Computed values

Crystal  Space group  System  Theory  Remark  Result  observed
Ba  Im-3m  -  r²SCAN  -  density of states within about 0.2 eV of the Fermi energy 1.148 states/eV per atom; ⟨v_F⟩ 4.475 10⁵ m/s  -
K2NiF4-type Sr₂TiO₄  -  ε_biax = -3% in the (001) plane  r²SCAN  doubtful  average electron effective mass 0.60 m0  -
trigonal CaZn₂Sb₂  P3̄m1  -  GGA-PBEsol  -  density of states within about 0.2 eV of the Fermi energy 0.049 states/eV per atom; C11 92.83 GPa; C12 36.88 GPa; C13 29.04 GPa; C33 77.38 GPa; C44 -1.79 GPa  -
orthorhombic WMoCSi  Pmm2  -  GGA-PBEsol  -  density of states within about 0.2 eV of the Fermi energy 0.461 states/eV per atom; ⟨v_F⟩ 3.984 10⁵ m/s; G_VRH 111.8 GPa; aggregate Young's modulus Y (VRH) 294.1 GPa; directionally averaged bare plasma frequency 4.336 eV; orientationally averaged ρλ figure of merit 12.67 10⁻¹⁶ Ω m²  -
rhombohedral NaN₃  -  at 10 GPa  PBE0@PBE  -  calculated VBM–CBM gap 5.60 eV  -
rhombohedral BAlP₂  R3m  -  GGA-PBEsol  -  θ_D^el 689.6 K  -
trigonal In₂AlP₂As  P3m1  -  GGA-PBEsol  -  average electron effective mass 0.07 m0  -
tetragonal InGaN₂  P4̄m2  -  GGA-PBEsol  -  θ_D^el 466.0 K  -
δ′-NbN  -  ε_biax = -1% in the (0001) plane  GGA-PBEsol  without LO-TO splitting  ω_max(Γ) 672 1/cm  -
trigonal YScGaN₃  P3m1  ε_biax = -0.75% in the (0001) plane  PET-MAD-S 1.6 (machine-learned potential)  -  mean atomic volume 11.6 Å3/atom  -
trigonal Hf₂ZrC₂N  P3̄m1  -  GGA-PBEsol  -  heat of formation -1.33 eV/atom  -
CaF2-type PtGa₂  -  -  r²SCAN  -  electron-phonon mass enhancement parameter λ 0.679; electron mean free path at 300 K 8.126 nm  -
zinc-blende SiGe  F-43m  -1% biaxial strain in the (001) plane  PBEsol on HSE06 bands+SOC  -  300 K electron mobility averaged over x, y and z 1132 cm²/Vs; average electron mobility μ_e parallel to the strain plane at 300 K 908.0 cm²/Vs; electron mobility μ_e normal to the strain plane at 300 K 1579 cm²/Vs; 300 K hole mobility μ_p, avg. over crystal directions 3316 cm²/Vs; in-plane averaged hole mobility μ_h (strained plane, T = 300 K) 3616 cm²/Vs; μ_p normal to the strained plane at 300 K 2715 cm²/Vs  -
CsCl-type RbCl  -  -  r²SCAN  -  calculated minimum direct energy gap 5.884 eV  RbCl (rock salt, Fm-3m): band gap 8.5 eV (mostly low-temperature values)
tetragonal PtS  -  uniaxially strained by -2.25% along [001]  GGA-PBEsol  -  average electron effective mass 1.12 m0  -
FeAs2  Pnnm  -  GGA-PBEsol  doubtful: the gap is so narrow that the bands may be inverted  harmonic mean of the directional hole effective masses 0.615 m0  -